Calculated properties

- GdTc3O12 (R3c): DFT-r2SCAN gadolinium 5d occupation number per atom 1.0, occupied Gd 5d band centre relative to the VBM -2.51 eV, gadolinium 4f occupation number per atom 7.1, occupied Gd 4f band centre relative to the VBM -1.89 eV, technetium 4d occupation number per atom 4.2, occupied Tc 4d band centre relative to the VBM -3.95 eV
- Y8PtP3Se4 (R-3m): DFT-r2SCAN real permittivity ε′ at 633 nm 3.9, imaginary part of the relative permittivity at 633 nm 3.3
- TaFeSi (P-62m): DFT-r2SCAN N_5d(EF) of Ta in states/(eV·Ta atom) 0.51, N_3d(EF) of Fe in states/(eV·Fe atom) 0.54, N_3p(EF) of Si in states/(eV·Si atom) 0.11
- Ba2As2S5 (Pca21): r²SCAN+rVV10 electron effective mass me* along the b direction 0.33 m₀, conduction-band effective mass along a 0.51 m₀, electron effective mass me* along the c direction 0.55 m₀
- Rb3Mn2GeBr9 (P-3m1): r²SCAN+U+rVV10 mn* parallel to the (001) plane 0.33 m₀, electron effective mass me* along the c direction 0.53 m₀
- double perovskite LiNd2IrO6, 193Ir Mössbauer spectrum: DFT-r2SCAN iridium isomer shift referenced to metallic iridium 0.08 mm/s
- Ca2CoSbO6 (P21/m): r²SCAN+U ratio of bulk to shear moduli (K/G) 1.94, P-wave velocity VP 7.35 km/s, shear wave velocity 4.06 km/s, mean acoustic wave velocity 4.52 km/s, Debye temperature (ΘD) 595 K, minimum lattice thermal conductivity 1.7 W m⁻¹ K⁻¹
- ZrAu4In (Cmmm): DFT-r2SCAN interband contribution to ε2 at 3 eV 19, interband contribution to ε2 at 5 eV 10
- YRh2PtB (P4/mmm): DFT-r2SCAN DOS(EF) (with SOC) 0.04 per eV per atom, binding energy per atom relative to free atoms (SOC included) 6.07 eV atom⁻¹
- Rb3NaCo2Br8 (P-3m1): r²SCAN+U+rVV10 valence-band separation Ev1 − Ev2 within the VBM spin channel 0.00 eV
- Sc2RhPdAl4 (Amm2): DFT-r2SCAN real permittivity ε′ at 633 nm -3.0, imaginary part of the relative permittivity at 633 nm 16
- LiGaSeS (Cc): DFT-r2SCAN occupied S 3p band centre relative to the VBM -2.11 eV